Simulation summary

compound	space group	system	theory	remark	result
MgCd7Se6Te2	C2, #5	substitutional As impurity at the Se site (AsSe) (site 2 of 3), 1 in 18	r²SCAN+D3(BJ)	-	calculated maximum bandgap in the neighbourhood of the Fermi energy 1.207 eV; calculated E_gap (HOMO-LUMO) 0.000 eV
K2NbSnO6	Fm-3m, #225	-	HLE17	-	electronic density of states near the Fermi level (within about 0.4 eV) 0.550 states/eV per atom
Ga4NP3	Pmm2, #25	-	HSE06	-	calculated maximum bandgap in the neighbourhood of the Fermi energy 0.705 eV; calculated E_gap (HOMO-LUMO) 0.705 eV
AgAlSTe	Cc, #9	-	HSE06	-	lattice constant a 8.567 Å; b-axis lattice constant 8.589 Å; cell length c 6.872 Å; ρ_calc 4.760 g/cm³; mean distance to the closest neighbouring atom 2.437 Å; β angle of the conventional unit cell 125.6 degrees
Sc3Hf3Ti2N8	R-3m, #166	-	r2SCAN	-	V/N 11 Å3/atom
Ru6Co6Cu3Ni	Fmm2, #42	-	HSE06	-	electronic density of states near the Fermi level (within about 0.4 eV) 0.480 states/eV per atom; spin polarization near E_F 2.29 %; highest spin magnetic moment among all atomic sites 2.244 μ_B
WRh3(001) slab	Pmmn, #59	9.5 Å film	rev-vdW-DF2	-	electronic density of states near the Fermi level (within about 0.2 eV) 1.095 states/eV per atom
Na2LiTlCl6	R3, #146	neutral Tl vacancy (VTl), 40-atom cell	DD-r²SCANH	-	calculated maximum bandgap in the neighbourhood of the Fermi energy 4.681 eV; calculated E_gap (HOMO-LUMO) 4.681 eV; net magnetic moment of the simulation cell (spin only) 3 μ_B; highest spin magnetic moment among all atomic sites 0.452 μ_B
MgCuSi	P31m	neutral Si vacancy (next to 6 Cu and 3 Mg), 27-atom cell, from the pure elements	r2SCAN	-	ΔE_f 0.3 eV
Ti4GaC2Se(11-20) slab	P-6m2, #187	4.7 Å film	PET-MAD-S 1.6 (machine-learned potential)	-	surface energy σ 2.2 J/m2
L12 TiIr3	Pm-3m, #221	-	r²SCAN-L	-	electronic density of states near the Fermi level (within about 0.4 eV) 0.742 states/eV per atom
mullite-type Bi2Fe4O9	-	substitutional Cd impurity at the Bi site (CdBi), 1 in 4	SOGGA	not the ground state; doubtful: it includes the strain energy of another functional's geometry	substitution energy 1.2 eV
Sc6Sb2P	P-62m, #189	substitutional In impurity at the Sb site (InSb), 16.7% In	r²SCAN+D3(BJ)-ATM	-	electronic density of states near the Fermi level (within about 0.4 eV) 1.080 states/eV per atom
V2W3N5	P-6m2, #187	neutral vanadium on the W site (site 2 of 2), 40-atom cell	PBEsol	-	electronic density of states near the Fermi level (within about 0.4 eV) 0.418 states/eV per atom
CsCl-type RhIn	Pm-3m, #221	-	PBEsol+DMFT	-	max. long-lived d moment (PM state) 0.082 μ_B; max. d-shell μ_inst 1.142 μ_B
Mo2PtC(10-10) slab	P-3m1, #164	5.0 Å film	r2SCAN	doubtful	electronic density of states near the Fermi level (within about 0.2 eV) 0.723 states/eV per atom
LaAg2Si2(100) slab	I4/mmm, #139	4.3 Å film	PBEsol	-	work function 3.8 eV
Ba2AuCuAs2	P-6m2	(11-20) surface, 8.8 Å film	PBEsol	-	ionization potential (IP) 3.4 eV
W2Cr4GeSi	P4/mmm, #123	-	PBEsol	-	V/N 13 Å3/atom
MnIrPt2	P4/mmm, #123	substitutional Ag impurity at the Ir site (AgIr), 1 in 8	PBEsol	-	electronic density of states near the Fermi level (within about 0.4 eV) 0.869 states/eV per atom; spin polarization near E_F 0.09 %; net magnetic moment of the simulation cell (spin only) 0.366 μ_B; highest spin magnetic moment among all atomic sites 3.514 μ_B
Y3RuGa3Ge2	P-62m	-	WC	doubtful: it includes the strain energy of another functional's geometry	ΔH_f -0.8 eV atom⁻¹
Mg3Au2In(110) slab	P4/mmm, #123	9.4 Å film	LDA	-	surface energy σ 1.1 J/m2
Ti5In2Sb	I4/mmm, #139	neutral Sb on the Ti site (SbTi) (next to 4 Sb and 8 Ti), 32-atom cell	PBEsol	-	electronic density of states near the Fermi level (within about 0.4 eV) 0.835 states/eV per atom
La4PS3	I4/mmm, #139	-	PBEsol	-	V/N 25 Å3/atom
SrLa2Ag	P4mm, #99	substitutional Y impurity at the Sr site (YSr), 1 in 8	r²SCAN+SOC	-	electronic density of states near the Fermi level (within about 0.4 eV) 1.162 states/eV per atom
Au3In4Sn2	P-3m1, #164	neutral interstitial Sn (Sn_{i}), 36-atom cell	AM05	-	electronic density of states near the Fermi level (within about 0.4 eV) 0.360 states/eV per atom
Nb6FeAs2	P31m, #157	-	r2SCAN	-	electronic density of states near the Fermi level (within about 0.4 eV) 0.648 states/eV per atom
BaMgAg	I4/mmm, #139	-	PET-OMAD-S (machine-learned potential)	-	single-crystal elastic constant C44 13.59 GPa; VRH Poisson's ratio 0.267; aggregate compressional wave velocity V_P 2.843 km/s; v_t (polycrystal) 1.603 km/s; Debye temperature from elastic constants 170.9 K
Ta4InC2As	P-6m2, #187	neutral In on the As site (InAs), 32-atom cell	HSE06	-	electronic density of states near the Fermi level (within about 0.4 eV) 0.297 states/eV per atom
Ga8Te4Se3S	P1, #1	substitutional Cd impurity at the Ga site (CdGa) (site 3 of 8), 1 in 16	r²SCAN+D3(BJ)	doubtful: the moment doesn't fit the electron count, so bands are partly filled on this k-mesh	net magnetic moment of the simulation cell (spin only) 0.557 μ_B; highest spin magnetic moment among all atomic sites 0.040 μ_B
SrMgAu(001) slab	Pnma, #62	13.4 Å film	SevenNet-0 (machine-learned potential)	-	surface energy σ 0.4 J/m2
MgYPd5P2	P4/mmm	Co substituting for Pd (14-fold site), 1 in 20	r2SCAN	doubtful	substitution energy 1.5 eV